Simulation summary

Q: What does r²SCAN+rVV10 give for a single PtS2 sheet on a polar monolayer Ga2S3 substrate of the α-In2Se3 structure type (1×1 on 1×1 cells, the polar layer strained to fit) (remark: not checked against measurements)?
A: The biaxial strain of the α-In2Se3-type Ga2S3 layer is -1.82 %, the magnitude of the electrostatic potential step across a lone α-In2Se3-type Ga2S3 layer on this lattice is 1.647 V and the in-plane biaxial strain of the PtS2 layer is 0.00 %.

Task: estimate the r²SCAN+rVV10 result for monolayer H-MoTe2 on a polar monolayer of α-In2Se3-type Ga2S3 (1×1 on 1×1 cells, the polar layer strained to fit) (remark: not checked against measurements).
Answer: biaxial strain of the α-In2Se3-type Ga2S3 layer -1.57 %, magnitude of the electrostatic potential step across a lone α-In2Se3-type Ga2S3 layer on this lattice 1.641 V and biaxial strain of the H-MoTe2 layer 0 %